First-principles data

Ag2 Sc1 (I4/mmm), after r2SCAN structural relaxation | HSE06 + Boltzmann transport with a constant mean free path (remark: the same calculation in r2SCAN missed its lab check; the mean Hall coefficient's sign depends on the scattering that is assumed) | ordinary low-field Hall coefficient R_H for B ∥ a at 295 K (negative for electrons): -1.72 ×10⁻¹⁰ m³/C | ordinary weak-field Hall coefficient at 295 K with the field along the c axis (negative for electron-like carriers): 3.33 ×10⁻¹⁰ m³/C | ordinary Hall effect (OHE) coefficient averaged over orientations at 295 K (weak field, negative for electrons): -0.038 ×10⁻¹⁰ m³/C
Ga1 In1 O4 Zn1 (P2/m), complex formed by substitutional W on the In site and a missing In atom, Ga and Zn ordered in rows, charge +1, spin 1/2, on the In site with 6 O at a mean 2.19 Å and the In site with 6 O at a mean 2.19 Å, about C1 symmetry, nucleus: In with 6 O at 2.14 to 2.22 Å, 5.06 Å from the atom with the most spin | PBEsol on HSE06 geometries | ∫(ρ↑ − ρ↓) dV over the atom's Voronoi cell: 0.000 electrons
Si-I, substitutional Sc, spin magnetic moments of 0 and 1 μB in charge states +1 and 0, respectively, metastable in charge state 0 | HISS (remark: it has rearranged away from the named sites; this method missed its lab check) | charge-state transition level (+1/0) referenced to the VBM: 0.49 eV | charge-state transition level (+1/0) under the CBM: 0.93 eV
wurtzite AlN, substitutional Pt on the Al site, lowest-energy configuration for each charge state | hybrid DFT (HSE06) (remark: not checked against measurements) | ΔE_f (q = +1, E_F = E_VBM) at a hydrostatic volume change ΔV/V_0 = -1.5%: 109 meV | ΔE_f (q = +1, E_F = E_VBM) at a hydrostatic volume change ΔV/V_0 = +1.5%: -106 meV | strain-induced shift in formation energy under -2% in-plane biaxial strain on (001), q = +1, E_F = E_VBM: 257 meV | strain-induced shift in formation energy under +2% in-plane biaxial strain on (001), q = +1, E_F = E_VBM: -268 meV | strain-induced shift in formation energy for the lowest-energy defect orientation, uniaxial stress along [100], -1% strain, q = +1, E_F = E_VBM: 41 meV | strain-induced shift in formation energy for the lowest-energy defect orientation, uniaxial stress along [100], +1% strain, q = +1, E_F = E_VBM: -47 meV
2H-WS2 (P63/mmc), substitutional P on the W site | hybrid DFT (HSE06) | distance between P and its nearest neighbor S in the 0 charge state: 2.24 Å | off-center distance of the P dopant, charge state 0: 0.58 Å | distance between P and its nearest neighbor S in the -1 charge state: 2.25 Å | off-center distance of the P dopant, charge state -1: 0.58 Å
one Rh atom filling a single Ni vacancy 3.8 Å beneath the Si-terminated (111) facet of NiSi2 | BEEF-vdW on rescaled rev-vdW-DF2 geometries (remark: the same calculation in rev-vdW-DF2 missed its lab check on pure metals) | formation energy of substitutional Rh on the Ni site, referenced to solid Rh and ferromagnetic solid Ni: -0.57 eV
InGaZnO4 (R3m) with Sb on 11.1% of the In sites (1.4×10²¹ cm⁻³), crystal with Ga and Zn in separate layers, periodic array of neutral dopants, at the undoped r2SCAN lattice, no spin-orbit coupling | HSE06 on r2SCAN geometries (remark: not checked against measurements) | doping-induced valence band edge shift (aligned at the host cores): -0.010 eV | band-unfolding weight of the VBM state: 99 % | Sb-projected weight of the valence-band edge: 0.1 %
β-Si3N4 (P63/m), C on N's site next to interstitial H, charge -1, spin 1/2, on the N site with 3 Si at a mean 1.74 Å, about Cs symmetry | PBEsol on HSE06 geometries (remark: this charge is never the stable one) | integrated spin density summed over all C sites: 0.02 electrons | integrated spin density summed over all H sites: 0.01 electrons | integrated spin density summed over all N sites: 0.36 electrons | integrated spin density summed over all Si sites: 0.61 electrons
wurtzite-type Al0.75Sc0.25N with gadolinium substituted on 4.17% of the cation sites, σ = 0, single SQS configuration, Al34Sc12Gd2N48 | r2SCAN+rVV10 (remark: not checked against measurements) | a-axis lattice constant: 3.250 Å | c: 5.034 Å
clean Cu(111) surface, reaction [C2H3O2]* + HfCp2Cl2 → Cl* + [C2H3O2]Hf(C5H5)2Cl* (HfCp2Cl2 = dichlorobis(cyclopentadienyl)hafnium) at a full inhibitor layer of acetic acid (bound by AcOH → C2H3O2* + ½ H2; 6.7 per nm²), supercell area of 1.48 nm² | rev-vdW-DF2//r2SCAN+rVV10 (remark: not checked against measurements; a higher saddle may lie on the way; a surface atom is drawn up, over an unknown barrier; an unconfirmed saddle) | saddle-point energy relative to the isolated reactants: 0.82 eV | activation energy E_a referenced to the adsorbed state: 1.18 eV
H2 Ta1 (Fm-3m) | r2SCAN + Boltzmann transport with electron-phonon scattering (remark: this method missed its lab check on Hall coefficients for a constant mean free path) | ordinary Hall coefficient for ω_cτ ≪ 1 at 295 K (R_H < 0 for electrons): -2.45 ×10⁻¹⁰ m³/C | Hall mobility limited by electron-phonon scattering at T = 295 K: 12 cm² V⁻¹ s⁻¹
a-HfO2 surface, no adsorbates, etch step CH2F2(g) → CH2F (on 1 Hf and 1 O) + F (on 1 Hf) (CH2F2 breaking its C-F bond), cell area 1.19 nm² | RPBE//r2SCAN+rVV10 (remark: not checked against measurements; one patch of a glass that a learned potential made) | adsorption energy before reaction (negative if bound): -0.25 eV | reaction energy from the separated reactants to the product: -2.00 eV
Ru at the coincidence interface of Mo(110) with TiN(001), most stable site, one solute atom per 0.84 nm², matched at 12:10 surface cells, rotated by 26.2°, TiN strained by -1.9% and -4.1% | DFT (r2SCAN) (remark: an idealized interface, with no sites tried inside the TiN) | nearest N neighbour distance from the Ru solute: 2.10 Å | nearest Mo neighbour distance from the Ru solute: 2.61 Å | nearest Ti neighbour distance from the Ru solute: 2.72 Å | Bader charge on the Ru solute atom: -0.73 e | Voronoi cell volume of the Ru solute: 16.2 Å3
amorphous Ga-Zn oxide (Ga:Zn = 5:1), O atom (bonded to 2 Ga and 1 Zn; 3.66 Å from the defect) at an O vacancy holding one H (charge -1; as H on metal; the missing O was bonded to 3 Ga; nearest metals Ga at 1.6 Å, Ga at 1.8 Å, Ga at 2.1 Å, Ga at 3.4 Å and Ga at 3.4 Å) | DFT (r2SCAN) (remark: not checked against measurements; a learned potential made the glass; metals trap two of the electrons, and in HSE06 such forms are almost never as stable as charge +1; without the cell's charged background, about 0.2 eV higher per unit of positive charge; with the core hole its sign may differ) | initial-state ΔBE(O 1s) vs. the O mean in the defect-free film: -0.59 eV | initial-state O 1s core-level binding energy shift relative to the same atom in the defect-free structure: 0.01 eV
bare TiN(100) slab, reaction Ru(EtCp)(dmpd) → Ru(dmpd)* + EtCp* (Ru(EtCp)(dmpd) = (2,4-dimethylpentadienyl)(ethylcyclopentadienyl)ruthenium) at a full inhibitor layer of pyridine (bound by pyridine → C5H4N* + ½ H2; 4.5 per nm²), cell footprint 1.78 nm², gas pressure set to 10 Pa | transition-state theory on rev-vdW-DF2//r2SCAN+rVV10 (remark: not checked against measurements; from a constrained structure, not a true saddle; the final products' energy is unknown; with estimated vibrations) | log10(net TOF / s⁻¹) at 150 °C, without competing reactions: -89.1 | log10(net TOF / s⁻¹) at 250 °C, without competing reactions: -72.3 | log10(net TOF / s⁻¹) at 350 °C, without competing reactions: -60.9
clean NiSi(010) (Pnma setting, b the shortest axis), C atom (in CH3; bonded to 3 H, and to Si of the surface) of reacted ZnMe2 (split into CH3Zn (on Ni and Si) and CH3 (on Si)), areal coverage of 0.89 per square nanometer | RPBE ΔSCF on r2SCAN+rVV10 geometries (remark: its lab check passed, but had no case like this; the thin slab distorts; the surface is metastable, as it has a lower form; other products may be lower) | C 1s XPS peak position on a Fermi-referenced binding-energy scale calibrated with one measured line: 283.56 eV
hydrolytic cleavage of the germanium–silicon bond of the SiGe model compound GeHF2-SiH3 by H2O in an aqueous medium, pure water, 3 explicit water molecules added, via the associative pathway | DLPNO-CCSD(T)/CBS//B3LYP-D4 plus ωB97M-V/SMD solvation (remark: this method missed its lab check) | G(reactant complex) − G(separated reactants) at 25 °C: 21.4 kJ mol⁻¹ | ΔG‡(TS1) vs. separated reactants (Ge–O formation + H transfer, 25 °C): 78.1 kJ mol⁻¹ | Gibbs free energy of the intermediate (adduct) relative to the separated reactants at 25 °C: 48.5 kJ mol⁻¹ | ΔG(TS2, Ge–Si cleavage + H transfer) vs. separated reactants at 25 °C: 178.1 kJ mol⁻¹ | Gibbs free energy change from the separated reactants to the product complex at 25 °C: 8.7 kJ mol⁻¹
[Y(C3H2O4)(H2O)5]+ in aqueous media, capped trigonal prismatic, singlet, ligand bound by 2 carboxyl O; ligand, in any protonation state: malonate | B3LYP-D4/C-PCM with 12 explicit outer waters | mean length of the Y–O bonds to the ligand's carboxyl donors: 2.278 Å | mean yttrium–oxygen distance for inner-sphere water ligands: 2.382 Å | number of hydrogen bonds donated to outer-sphere water molecules: 10 | H-bond count with outer waters (solute as acceptor): 6
α-LaC2, after r2SCAN structural relaxation | hybrid DFT (HSE06) | resistivity–mean free path product for transport along a, constant-λ approximation: 14.7 ×10⁻¹⁶ Ω m² | c-axis ρ₀λ figure of merit in the constant-mean-free-path approximation: 9.73 ×10⁻¹⁶ Ω m² | ρλ (constant λ, from direction-averaged σ): 12.6 ×10⁻¹⁶ Ω m²
reaction MoF* → Mo* + F* on Mo/Si-terminated tetragonal MoSi2(110) | r2SCAN+rVV10//rev-vdW-DF2 (remark: the same calculation in rev-vdW-DF2 missed its lab check) | activation energy from the adsorbed reactant: 1.09 eV
N at the Σ3 (112)[1-10] symmetric tilt grain boundary of bcc W, A = 0.74 nm² per solute | DFT (r2SCAN) (remark: this method missed its lab check) | minimum segregation energy over all sites, relative to an interstitial site in bulk W (negative if bound): -1.84 eV
O vacancy near an interface of the HfO2/SiO2/Si(001) stack, 0.8 Å into the amorphous SiO2 from interface 3, the second interface of SiO2 with HfO2, total charge +1, reaction: H in the O vacancy → the vacancy + H on a nearby anion | HSE06 + transition-state theory with a kT/h prefactor (remark: one path at one site in one model; not checked against measurements) | base-10 logarithm of the zero-point-corrected forward rate in s⁻¹ at 125 °C: -10.2 | base-10 logarithm of the zero-point-corrected forward rate in s⁻¹ at 400 °C: -0.5
Pt1 Sc1 Si1 (Pnma), crystal structure from r2SCAN, cell edges b, a, c in order of increasing length | DFT (PBEsol) | Sharvin conductance per unit area through the (001) plane: 0.299 ×10¹⁵ S/m² | Sharvin conductance per unit area through the (100) plane: 0.376 ×10¹⁵ S/m² | Sharvin conductance per unit area through the (010) plane: 0.604 ×10¹⁵ S/m² | Sharvin conductance per unit area through the (110) plane: 0.538 ×10¹⁵ S/m² | Sharvin conductance per unit area through the (101) plane: 0.348 ×10¹⁵ S/m² | Sharvin conductance per unit area through the (011) plane: 0.555 ×10¹⁵ S/m²
pair of neutral Ga and Au atoms in vacuum, lowest electronic state found, relative to the separated-atom limit | scalar-relativistic r2SCAN (remark: not checked against measurements) | interatomic potential energy U(r) at r = 0.8 Å: 505.0 eV | interatomic potential energy U(r) at r = 0.9 Å: 310.4 eV | interatomic potential energy U(r) at r = 1 Å: 195.1 eV | interatomic potential energy U(r) at r = 1.1 Å: 123.3 eV | interatomic potential energy U(r) at r = 1.2 Å: 77.26 eV | interatomic potential energy U(r) at r = 1.3 Å: 47.72 eV
Ru (P63/mmc), Sn solute atom at the (0001) surface, unreconstructed stepped (01-19) surface, terraces averaging 10.5 Å in width between alternating A- and B-type steps, substitutional Sn on a first-layer Ru site at the bottom of the A-type step (close-packed, square microfacet), 1 Sn per 8.1 Å of step length | DFT (PBEsol) (remark: converged only to about 0.04 eV) | work function minus that of the bare surface: -0.06 eV
wurtzite ZnO(0001) film sandwiched between Nb-terminated NbN(111) electrodes under short-circuit conditions, 8-cation-layer monodomain film, rock-salt NbN electrodes strained to match it | PBEsol with a finer k-mesh on r2SCAN+rVV10 geometries (remark: the same calculation in r2SCAN+rVV10 missed its lab check; an interface reacted; carriers spilled into the film in r2SCAN+rVV10, so barriers and fields reflect a pinned band edge, not the interface; includes any change in the interface's bonding) | switching-induced shift of the electron injection barrier (P away from minus toward the electrode): -0.77 eV
SiI4 adsorbed on Si-terminated PtSi(011) (axes b < a < c) | detailed balance with unit sticking on r2SCAN+rVV10//rev-vdW-DF2 (remark: the same calculation in rev-vdW-DF2 missed its lab check on binding energies; a pose with a barely broken bond is lower; some starts fell apart, so it may be short-lived) | common logarithm of the desorption rate coefficient k_des in s⁻¹ at 200 °C: 9.4 | common logarithm of the desorption rate coefficient k_des in s⁻¹ at 300 °C: 10.7 | common logarithm of the desorption rate coefficient k_des in s⁻¹ at 400 °C: 11.5
gas-phase reaction CuF → Cu + F | r2SCAN-D4//PBE0-D3(BJ) | BDE at 298 K: 413.3 kJ mol⁻¹
a-InZnO (In:Zn = 1:2), H atom (neighbours Zn at 1.69 Å (which has 4 O), In at 2.06 Å (5 O); nearest O at 2.23 and 2.48 Å) with the most spin in its sphere at interstitial H (charge 0; as H on metal; nearest metals Zn at 1.7 Å, In at 2.1 Å, In at 2.5 Å, Zn at 2.9 Å and Zn at 3.0 Å) | HSE06 on r2SCAN geometries (remark: a learned potential made the glass; the structure isn't a minimum in HSE06; this form is never the stable one in HSE06) | s-orbital spin population in the atom's PAW sphere: 0.198 electrons
breaking of the Si-O bond in a cluster model of SiO2, SiF3-OSi(OH)3, on reaction with HF2⁻ in the aqueous phase, associative attack at 1 molar etchant, with 3 more water molecules included explicitly | ωB97M-V/SMD//B3LYP-D4 (remark: this method missed its lab check; the change with temperature is unreliable) | maximum Gibbs energy rise from the reactants or any minimum to a later transition state at 80 °C: 24.4 kJ mol⁻¹ | common logarithm of the transition-state theory (TST) rate per bond per second in 1 molar etchant at 80 °C: 9.3
B1 Ta1 (Cmcm), single-crystalline, (100) top surface, in-plane current with I ⟂ [001], specularity parameter p = 0 at all surfaces | r2SCAN + a Boltzmann size-effect model (remark: not checked against measurements; its bulk resistivity comes from a calculation that missed its lab check) | electrical resistivity at T = 295 K for a square cross-section interconnect line with 5 nm width: 30.2 μΩ-cm | electrical resistivity at T = 295 K for a square cross-section interconnect line with 10 nm width: 19.4 μΩ-cm | electrical resistivity at T = 295 K for a square cross-section interconnect line with 20 nm width: 13.8 μΩ-cm
Si0.5Ge0.5(100)-(2×1), with one Cl on each dimer atom, reaction PCl3 → PCl2* + Cl* (opening one of the surface's Si-Ge bonds), 1.22 nm² cell, gas at 10 Pa | transition-state theory on optB88-vdW//r2SCAN+rVV10 (remark: r2SCAN+rVV10 missed its lab check on sticking probabilities; one random arrangement of the alloy; the product can fall back, so it assumes a further step that takes 1 s) | log10(net TOF / s⁻¹) at 150 °C, without competing reactions: -20.0 | log10(net TOF / s⁻¹) at 250 °C, without competing reactions: -18.6 | log10(net TOF / s⁻¹) at 350 °C, without competing reactions: -17.7 | log10(net TOF / s⁻¹) at 450 °C, without competing reactions: -17.1